Computed values

| formula | space group | system | method | remark | result | measured |
|---|---|---|---|---|---|---|
| gaseous NiF(acac) | - | name: (acetylacetonato)fluoronickel | binary-encounter-Bethe (BEB) theory on Hartree-Fock orbitals with an ωB97M-V threshold | not checked against measurements; its ionization threshold is unsure; Hartree-Fock's electronic state may differ from DFT's | total electron-impact ionization cross section at 10 eV 0.111 Å²; total electron-impact ionization cross section at 12 eV 0.411 Å²; total electron-impact ionization cross section at 15 eV 1.10 Å²; total electron-impact ionization cross section at 20 eV 3.73 Å²; total electron-impact ionization cross section at 30 eV 8.61 Å²; total electron-impact ionization cross section at 50 eV 13.6 Å² | - |
| MoF4(a) → MoF3(a) + F(a) on the Si-terminated (110) face of Mo5Si3 | - | - | r2SCAN+rVV10//rev-vdW-DF2 | this method puts whole depositions too far uphill | reaction energy (each species adsorbed separately) -0.93 eV | - |
| TaC | Fm-3m | Co migration by the interstitial mechanism | HSE06 on r2SCAN geometries | not checked against measurements; a hybrid on so coarse a k-mesh is unreliable in a metal | migration barrier (in all three dimensions) 2.59 eV | - |
| amorphous InGaZnO4 of low density (5.53 g/cm³) | - | Ga atom (bonded to 4 O at 1.81 to 1.89 Å), defect-free, quenched sample 5 | HSE06 on r2SCAN geometries | such values missed their lab check; a learned potential made the glass | quadrupole coupling C_Q of ⁷¹Ga -15.9 MHz | - |
| bare RuAl(110) | - | O atom (bonded to S, and to Al of the surface) of intact adsorbed SO2, coverage 1.00 per nm² | r2SCAN on r2SCAN+rVV10 geometries | - | Bader charge of O (ground state) -1.35 e; Bader charge of O (with the core hole, counting its charge) -0.85 e; adsorbate's gain of Bader electrons with the core hole (which overstates the charge transfer) 0.71 | - |
| free pair of neutral cobalt and arsenic atoms | - | lowest state found, referenced to the free atoms | scalar-relativistic PBE0 | not checked against measurements | interaction energy (2 Å apart) -1.504 eV | - |
| transition state of the gas-phase ligand exchange Ir(acac)(CO)2 + Al(C2H5)3 → Ir(C2H5)(CO)2 + Al(C2H5)2(acac) | - | singlet path; acac: acetylacetonate | ωB97X-D3(BJ) | - | Ir-O distance (breaking bond) 2.08 Å; Ir-O Mayer bond order (breaking bond) 0.50; Al-C distance (breaking bond) 2.04 Å; Al-C Mayer bond order (breaking bond) 0.80; Ir-C distance (forming bond) 2.58 Å; Ir-C Mayer bond order (forming bond) 0.21 | - |
| monoclinic HfO2 | - | vacancy–nitrogen defect pair (Va_O–N_O), charge 0, spin 1/2, on the O site with 4 Hf at a mean 2.20 Å and the O site with 3 Hf at a mean 2.08 Å, about C1 symmetry, nucleus: O with 4 Hf at 2.15 to 2.28 Å, 6.05 Å from the atom with the most spin | DD-PBE0 on HSE06 geometries | - | isotropic ¹⁷O hyperfine coupling a -9.57 MHz; axial ¹⁷O hyperfine coupling b (A∥ = a + 2b) -1.05 MHz; quadrupole coupling eQVzz/h of ¹⁷O -0.97 MHz; net spin on the atom (in its Voronoi cell) 0.008 electrons | - |
| N(CH3)2(a) → CH3NCH2(a) + H(a) step on the C49-TiSi2(021) slab terminated by Si (bulk cell with a < c < b) | - | - | harmonic transition-state theory on optB88-vdW//rev-vdW-DF2 | the same calculation in rev-vdW-DF2 missed its lab check on barriers | log10 of the forward rate constant in s⁻¹ (200 °C) -0.6; log10 of the forward rate constant in s⁻¹ (300 °C) 1.8; log10 of the forward rate constant in s⁻¹ (400 °C) 3.4; log10 of the backward rate constant in s⁻¹ (300 °C, per site at unit coverages) 3.9 | - |
| gas-phase dissociative electron attachment e⁻ + GeMe3(OAc) → GeMe3 + OAc⁻ | - | - | PBE0-D3(BJ)//ωB97X-D3(BJ) | not checked against measurements | thermochemical threshold energy at 0 K 1.20 eV | - |
| gaseous InCl3(NH3) | - | name: amminetrichloroindium | CCSD(T)//ωB97X-D3(BJ) | not checked against measurements | vertical ionization energy 11.22 eV; adiabatic ionization energy 10.26 eV; vertical electron affinity 0.45 eV; adiabatic electron affinity 1.43 eV; anion vertical detachment energy 2.74 eV | - |
| Cu2O(100) with a bridging OH density of 5.6 nm⁻², as a model of the native oxide on Cu | - | reaction Hf(NMe2)4 → Hf(NMe2)3* + NMe2* (Hf(NMe2)4 = tetrakis(dimethylamido)hafnium) at a full inhibitor layer of ethanol (bound by EtOH + OH* → C2H5O* + H2O; 5.6 per nm²), less one molecule per cell,, supercell area 1.43 nm², p_gas = 10 Pa | transition-state theory on rev-vdW-DF2//r2SCAN+rVV10 | not checked against measurements; an unconfirmed saddle; other bonds change too; the product can fall back, so it assumes a further step that takes 1 s; with estimated vibrations | log10 of the net rate per site in s⁻¹, ignoring competing reactions (150 °C) -29.8; log10 of the net rate per site in s⁻¹, ignoring competing reactions (250 °C) -27.8; log10 of the net rate per site in s⁻¹, ignoring competing reactions (350 °C) -26.5 | - |
| 4H-SiC | - | tungsten on the silicon site, substitutional site 2a, coordination number 4 with C ligands, mean bond length at the site 1.88 Å | r2SCAN with HSE06 band edges | spin-orbit coupling matters here, and is left out; less sure for a partly filled d or f shell; the host's gap may be too narrow | transition level above valence band (+2/+1) 1.20 eV; transition level below conduction band (+2/+1) 1.94 eV; transition level above valence band (+1/0) 1.79 eV; transition level below conduction band (+1/0) 1.35 eV | SiC (4H, P63mc): defect level below the conduction band = 1.45 eV (for W, deep donor (+/0), approximate optical photoionization threshold, photo-induced absorption threshold) |
| the reaction CH2* → CH* + H* on W(110) | - | - | harmonic transition-state theory on rev-vdW-DF2 | this method missed its lab check on barriers | log10 of the forward rate constant in s⁻¹ (200 °C) 11.9; log10 of the forward rate constant in s⁻¹ (300 °C) 12.1; log10 of the forward rate constant in s⁻¹ (400 °C) 12.2; log10 of the backward rate constant in s⁻¹ (300 °C, per site at unit coverages) 3.9 | - |
| gas-phase reaction Mo(NMe2)4 + H2O → Mo(NMe2)3(OH) + HNMe2 | - | - | transition-state theory on r2SCAN-D4//PBE0-D3(BJ) | not checked against measurements; the barrier from the reactants' complex may be much higher | log10 of the rate per molecule in s⁻¹ under 100 Pa of the co-reactant (200 °C) 1.8; log10 of the rate per molecule in s⁻¹ under 100 Pa of the co-reactant (300 °C) 1.9; log10 of the rate per molecule in s⁻¹ under 100 Pa of the co-reactant (400 °C) 2.1 | - |
| hydroxylated α-cristobalite SiO2(101) (single silanols, 4.9 OH/nm²) | - | band of the Hf-O stretch of OH bonded to Hf (the 3rd highest in wavenumber of 3 such; 2 modes per cell) at the reacting site before the step Hf-O-H* + ZrCl4 → Hf-O-ZrCl3* + HCl (earlier: HfCl4 binds at O-H and loses Cl as HCl, then H2O replaces the grafted group's Cl with OH, releasing HCl (three times)), computational cell 1.6 nm² in area | rev-vdW-DF2 | not checked against measurements | infrared intensity (per cell, field normal to the surface) 5.6 km/mol | - |
| HfSiO4 | I41/amd | phosphorus–nitrogen defect pair (P_Si–N_O), charge -2, Cs symmetry, local vibrational mode: the highest of 3, mainly a stretch of P-N | RPBE at r2SCAN's lattice | its lab check passed, but had no case like this; may lie within the host's longitudinal optical band | harmonic wavenumber 1162 cm-1 | - |
| oxygen-deficient, lanthanum-doped ZrO2 in the polar Pca21 structure (compensating vacancies on 1.56% of O sites, dopants on 6.25% of cation sites and filling adjacent cation layers one by one along the c axis) | - | uniform P → −P switching, polar ↔ spacer layer conversion, unstressed Zr30La2O63 cell | PBEsol | the same calculation in r2SCAN+rVV10 missed its lab check; real films switch at far lower fields | intrinsic coercive field from the path's steepest slope (forward) 7.4 MV/cm; intrinsic coercive field from the path's steepest slope (backward) 7.6 MV/cm | - |
| orthorhombic antipolar HfO2 (space group No. 61, Pbca) containing strontium on 3.12% of its cation sites and charge-balancing oxygen vacancies on 1.56% of its O sites | - | Hf31SrO63 SQS supercell, one configuration, matched to the polar phase's (111) plane at -3% biaxial strain, own lowest-energy orientation | PBEsol | not checked against measurements | energy relative to the polar Pca21 film -29.0 meV per formula unit | - |
| a free-standing (100) film of 6 cation layers cut from polar orthorhombic (Pca21) Hf0.5Zr0.5O2 | - | polar axis c, Hf and Zr in alternate planes, at +3% biaxial strain, bare | one-shot HSE06 on r2SCAN+rVV10 orbitals and geometries | not checked against measurements; it may have no barrier to the lower form; only metastable; the k-mesh can miss a band edge | electron affinity (from the bulk band edge, polarization's positive face) 3.50 eV; electron affinity (from the bulk band edge, polarization's negative face) 3.02 eV | - |
| the reaction BBB* → B2* + B* on Al/Rh-terminated RhAl(110) | - | - | r2SCAN+rVV10//rev-vdW-DF2 | the same calculation in rev-vdW-DF2 missed its lab check; the barrier may be too low, as DFT didn't follow the whole path | activation barrier from the adsorbed reactant 1.19 eV | - |
| layered hexagonal (held flat) Al0.75Sc0.25N with Ga on 33.3% of the cation sites | - | stress-free, one quasi-random Al20Ga16Sc12N48 cell | LDA | not checked against measurements | energy relative to the wurtzite phase 169.0 meV per formula unit | - |
| a free-standing (100) film of 6 cation layers cut from monoclinic (P21/c) ZrO2 | - | in-plane lattice relaxed, with areas as cut, bare | one-shot HSE06 on r2SCAN+rVV10 orbitals and geometries | this method missed its lab check; the k-mesh can miss a band edge | ionisation energy (from the bulk band edge, mean of both faces) 8.52 eV | - |
| 0.463 at.% Ga-substituted Ge (Fd-3m, impurity density 2.0×10²⁰ cm⁻³) | - | periodic arrangement of neutral dopant atoms, undoped bulk r2SCAN cell dimensions, without spin-orbit coupling, E_CBM evaluated at L | r2SCAN | the same calculation in HSE06 missed its lab check; the band edge that is followed isn't the host's outermost in this method | calculated change in the band gap on doping (between the host-like band edges) -0.011 eV | - |
| exchange reaction Ga(C2H5)3(g) + AlCl3(g) → Ga(C2H5)2Cl(g) + Al(C2H5)Cl2(g) | - | - | ωB97X-D3(BJ) | - | Ga-C distance (reacting bond in the first reactant) 1.98 Å; Ga-C Mayer bond order (reacting bond in the first reactant) 1.01; Hirshfeld charge on the Ga in the first reactant 0.50 e; Al-Cl distance (reacting bond in the second reactant) 2.07 Å; Al-Cl Mayer bond order (reacting bond in the second reactant) 1.27; Hirshfeld charge on the Al in the second reactant 0.54 e | - |
| a-GaZnO (Ga:Zn = 5:1) | - | O atom (bonded to 2 Ga and 1 Zn; 3.57 Å from the defect) at an O vacancy holding two H (charge 0; as two H on metals; the missing O was bonded to 2 Ga and 2 Zn; nearest metals Zn at 1.8 Å, Ga at 2.0 Å, Ga at 2.1 Å, Zn at 2.3 Å and Ga at 3.3 Å) | LAK on r2SCAN geometries | such values missed their lab check; a learned potential made the glass | quadrupole coupling C_Q of ¹⁷O 4.82 MHz | - |
| Cu2HfIn | Fm-3m | - | TASK | not checked against measurements | ballistic conductance per area (across the (001) plane) 0.554 ×10¹⁵ S/m²; ballistic conductance per area (across the (110) plane) 0.587 ×10¹⁵ S/m²; ballistic conductance per area (across the (111) plane) 0.629 ×10¹⁵ S/m²; ballistic conductance per area (mean over all planes) 0.594 ×10¹⁵ S/m² | - |
| AuAl2 | Fm-3m | - | RPBE on rescaled r2SCAN geometries | - | formation energy -0.42 eV/atom | formation enthalpy = -30.2 kcal/mol (298 K) |
| oxidative attack of CH3C(O)OOH on the Si–H bond of the SiGe model cluster SiH(GeH3)F-H in aqueous solution | - | 3 additional explicit water molecules, 1 M etchant, stepwise oxidation | ωB97M-V/SMD//B3LYP-D4 | this method missed its lab check | Gibbs energy barrier at 25 °C (largest rise from the reactants or any minimum reached first) 90.4 kJ/mol; log10 of the Eyring rate per bond in s⁻¹ (25 °C, 1 mol/L of etchant) -3.0; log10 of the second-order Eyring rate constant per bond in L mol⁻¹ s⁻¹ (25 °C, dilute limit) -3.0 | - |
| t-ZrO2:Ca (P42/nmc) with 3.12% Ca on the cation sublattice and 1.56% charge-compensating V_O on the O sublattice | - | Zr31CaO63 SQS supercell, one configuration, matched to the polar phase's (111) plane at -1% biaxial strain, own lowest-energy orientation | PBEsol | not checked against measurements | mean optical permittivity 5.51 | - |
| Zn-precovered Mo(110) (14.3 Zn per nm²) with adsorbed MoO2Cl2 | - | slab area 1.12 × 10⁻¹⁴ cm² per cell | rev-vdW-DF2 | this method missed its lab check on clean surfaces; it may split as it lands | change in adsorption energy from the clean surface (positive if weaker) 3.73 eV | - |
| Pb | Fm-3m | A step (close-packed, with a square microfacet) on the (111) surface, unreconstructed, one layer high, from the vicinal (223) surface with terraces 14.1 Å wide | PBEsol | - | lowering of the step energy by relaxation (per period) 60 meV; number of missing neighbours per period (within 4.18 Å, beyond the terraces') 2; step period 3.49 Å; step height 2.85 Å | - |